Calculations on MoTiSe3Te (space group #11) (+1% uniaxial strain along [100], other dimensions held) with rev-vdW-DF2 yield a mean distance to the nearest neighbour of 2.586 Å, a shortest distance from Se to its first shell of neighbours of 2.517 Å and a longest distance from Se to its first shell of neighbours of 2.589 Å. Calculations on Pd5PtGe3 (space group Amm2) (+3% biaxial strain in the (001) plane, other dimensions held) with PBEsol yield a mean distance to the nearest neighbour of 2.544 Å, a shortest distance from Ge to its first shell of neighbours of 2.484 Å and a longest distance from Ge to its first shell of neighbours of 2.785 Å. With PBEsol, we obtain for MnN2O6 (space group #205) (+2% uniaxial strain along [111], other dimensions held) a mean distance to the nearest neighbour of 1.362 Å, a shortest distance from N to its first shell of neighbours of 1.260 Å and a longest distance from N to its first shell of neighbours of 1.260 Å. With r2SCAN, we obtain for LaY (space group #156) (+0.75% shear strain between [1-100] and [11-20]) a mean distance to the nearest neighbour of 3.611 Å, a shortest distance from Y to its first shell of neighbours of 3.561 Å and a longest distance from Y to its first shell of neighbours of 3.710 Å. With PBE, we obtain for InGaN2 (space group #8) (+3% uniaxial strain along [100], other dimensions held) a mean distance to the nearest neighbour of 2.041 Å, a shortest distance from In to its first shell of neighbours of 2.150 Å and a longest distance from In to its first shell of neighbours of 2.216 Å. With PBEsol, we obtain for Ru4Ir3 (space group #156) (+1.5% uniaxial strain along [11-20], other dimensions held) a mean distance to the nearest neighbour of 2.639 Å, a shortest distance from Ir to its first shell of neighbours of 2.645 Å and a longest distance from Ir to its first shell of neighbours of 2.748 Å. With LDA, we obtain for TiTaNbC3 (space group #156) (+2.25% biaxial strain in the (10-10) plane, other dimensions held) a mean distance to the nearest neighbour of 2.192 Å, a shortest distance from Ti to its first shell of neighbours of 2.170 Å and a longest distance from Ti to its first shell of neighbours of 2.223 Å. With PBEsol, we obtain for CdNiCl4 (space group I-4) (on the lattice of CdZnCl4) a mean distance to the nearest neighbour of 2.262 Å and a mean distance from the Ni site to its 4 nearest neighbours of 2.219 Å. With PBE, we obtain for an isolated sheet of ZrSnSe4 a mean distance to the nearest neighbour of 2.715 Å, a height between the outermost atoms of 3.202 Å, a lattice constant a of 3.787 Å, a lattice constant b of 6.780 Å and a mean distance from the Se site to its 3 nearest neighbours of 2.737 Å. Calculations on Sc2AlN3 (space group #164) (+2% uniaxial strain along [11-20], other dimensions held) with PBEsol yield a mean distance to the nearest neighbour of 2.153 Å, a shortest distance from N to its first shell of neighbours of 2.093 Å and a longest distance from N to its first shell of neighbours of 2.226 Å. Calculations on Li2Pd2PtSN8 (space group #12) (+1.5% shear strain between [010] and [001]) with PBE yield a mean distance to the nearest neighbour of 1.898 Å, a shortest distance from Pd to its first shell of neighbours of 2.047 Å and a longest distance from Pd to its first shell of neighbours of 2.092 Å. Calculations on an isolated sheet of ZrTiSb2Br2 (on the lattice of ZrTiAs2Br2) with PBE yield a mean distance to the nearest neighbour of 2.707 Å, a height between the outermost atoms of 3.862 Å and a mean distance from the Sb site to its 3 nearest neighbours of 2.864 Å. Calculations on rock-salt RbBr (space group Fm-3m) (-3% uniaxial strain along [001], other dimensions held) with PBEsol yield a mean distance to the nearest neighbour of 3.329 Å, a shortest distance from Rb to its first shell of neighbours of 3.329 Å and a longest distance from Rb to its first shell of neighbours of 3.432 Å. With PBE, we obtain for InGa3Al2As6 (space group #5) (+1.8% shear strain between [001] and [010]) a mean distance to the nearest neighbour of 2.499 Å, a shortest distance from Al to its first shell of neighbours of 2.483 Å and a longest distance from Al to its first shell of neighbours of 2.515 Å. With PBEsol, we obtain for La2ZnHfO6 (space group #225) (on the lattice of La2ZnTiO6) a mean distance to the nearest neighbour of 2.105 Å and a mean distance from the Hf site to its 6 nearest neighbours of 1.975 Å. With rev-vdW-DF2, we obtain for TiReS4 (space group #187) (on the lattice of TiReSe4) a mean distance to the nearest neighbour of 2.458 Å and a mean distance from the S site to its 3 nearest neighbours of 2.458 Å. Calculations on Pd4BC (space group #97) (on the lattice of Ni4BC) with PBEsol yield a mean distance to the nearest neighbour of 2.091 Å and a mean distance from the Pd site to its 4 nearest neighbours of 2.091 Å. Calculations on tetragonal zirconium oxide (+2.25% shear strain between [110] and [001]) with PBEsol yield a mean distance to the nearest neighbour of 2.071 Å, a shortest distance from O to its first shell of neighbours of 2.071 Å and a longest distance from O to its first shell of neighbours of 2.075 Å. Calculations on rock-salt LiCl (space group Fm-3m) with r2SCAN (remark: doubtful) yield a mean distance to the nearest neighbour of 2.541 Å, a lattice constant a of 5.081 Å and a mean distance from the Li site to its 6 nearest neighbours of 2.541 Å. When LiCl (Fm-3m) is measured, a = 5.13 Å (cF8). Calculations on a sheet of GeSc2SeTe3 with PBEsol yield a mean distance to the nearest neighbour of 2.779 Å, a height between the outermost atoms of 10.65 Å, a lattice constant a of 3.961 Å and a mean distance from the Sc site to its 6 nearest neighbours of 2.888 Å. Calculations on BiInGa2O6 (space group #146) (+2.4% shear strain between [1-100] and [0001]) with PBE yield a mean distance to the nearest neighbour of 2.043 Å, a shortest distance from Ga to its first shell of neighbours of 1.972 Å and a longest distance from Ga to its first shell of neighbours of 2.141 Å. Calculations on Al4PAs2Sb (space group #25) (on the lattice of Ga4PAs2Sb) with PBEsol yield a mean distance to the nearest neighbour of 2.431 Å and a mean distance from the Al site to its 4 nearest neighbours of 2.478 Å. Calculations on an isolated sheet of Mg3Pb2SiCl18 with r2SCAN yield a mean distance to the nearest neighbour of 2.424 Å, a height between the outermost atoms of 2.960 Å, a lattice constant a of 10.95 Å and a mean distance from the Mg site to its 6 nearest neighbours of 2.497 Å. Calculations on Cd5Hg2SeTe6 (space group #44) (+3% biaxial strain in the (001) plane, other dimensions held) with r2SCAN yield a mean distance to the nearest neighbour of 2.843 Å, a shortest distance from Te to its first shell of neighbours of 2.881 Å and a longest distance from Te to its first shell of neighbours of 2.911 Å. Calculations on AsNbO4 (space group #65) (on the lattice of SbNbO4) with LDA yield a mean distance to the nearest neighbour of 2.042 Å and a mean distance from the As site to its 6 nearest neighbours of 2.195 Å. Calculations on Sc2InAlN4 (space group #119) (+1.6% biaxial strain in the (100) plane, other dimensions held) with PBEsol yield a mean distance to the nearest neighbour of 2.154 Å, a shortest distance from In to its first shell of neighbours of 2.244 Å and a longest distance from In to its first shell of neighbours of 2.280 Å. With PBE, we obtain for InGaCdO4 (space group #160) (+2.25% shear strain between [1-100] and [11-20]) a mean distance to the nearest neighbour of 2.064 Å, a shortest distance from O to its first shell of neighbours of 1.949 Å and a longest distance from O to its first shell of neighbours of 2.279 Å. With PBE, we obtain for Nb3Sb (space group #223) (+2% uniaxial strain along [110], other dimensions held) a mean distance to the nearest neighbour of 2.733 Å, a shortest distance from Sb to its first shell of neighbours of 2.961 Å and a longest distance from Sb to its first shell of neighbours of 2.998 Å. With PBE, we obtain for GaAlO3 (space group #12) (on the lattice of InAlO3) a mean distance to the nearest neighbour of 1.927 Å and a mean distance from the Ga site to its 6 nearest neighbours of 2.230 Å. With PBE+D3(BJ), we obtain for NbSSe (space group #156) (+2.4% biaxial strain in the (0001) plane, other dimensions held) a mean distance to the nearest neighbour of 2.536 Å, a shortest distance from S to its first shell of neighbours of 2.478 Å and a longest distance from S to its first shell of neighbours of 2.498 Å. Calculations on CdZn3STe3 (space group #6) (+2% biaxial strain in the (001) plane, other dimensions held) with PBE yield a mean distance to the nearest neighbour of 2.592 Å, a shortest distance from Te to its first shell of neighbours of 2.677 Å and a longest distance from Te to its first shell of neighbours of 2.892 Å. Calculations on a sheet of Cd2PCl (+0.8% uniaxial strain in its plane, at right angles to a shortest lattice vector) with PBE yield a mean distance to the nearest neighbour of 2.565 Å, a height between the outermost atoms of 3.809 Å, a shortest distance from Cl to its first shell of neighbours of 2.769 Å, a longest distance from Cl to its first shell of neighbours of 2.801 Å and a transverse strain in the plane of -0.623 %.